Calculated properties

r2SCAN-L run on ScTaS4 in P2/m, sheet, 3 layers finished: VBM depth below vacuum = 6.21 eV
PBEsol run on Rb₂KAs in P6₃/mmc, hexagonal, (0001) facet, 10.7 Å film (remark: doubtful: the gap is so narrow that the bands may be crossed or inverted) finished: calculated bandgap = 0.14 eV
PBEsol run on ScPd₇P₂ in I4/mmm, tetragonal, neutral P vacancy, 30-atom cell, from the pure elements finished: E_form = 2.08 eV
PBEsol run on SrMnRhGe2 in I-4m2 finished: E_f = -0.55 eV per atom
r2SCAN run on Ti₂Co₃Al₂ in R3m, rhombohedral, (112̄0) facet, 6.9 Å film (remark: doubtful) finished: largest on-site spin moment = 1.708 μB
HSE06 run on Bi₄SnSiO₁₀ in Cm, monoclinic finished: photon energy at which the absorption coefficient reaches 10 μm⁻¹ = 4.491 eV, R at 589 nm = 13.69 %, RI at 589 nm = 2.175, 589 nm extinction coefficient = 0.000, RI at 193 nm = 2.283, 193 nm extinction coefficient = 1.146
PBEsol run on spinel Mg₂VO₄, substitutional Cl impurity at the O site, 1 in 16 finished: substitutional energy = 3.21 eV
r2SCAN run on Cs₂PdTe₂ in Immm, orthorhombic, (100) facet, 4.1 Å film finished: VBM depth below vacuum = 3.49 eV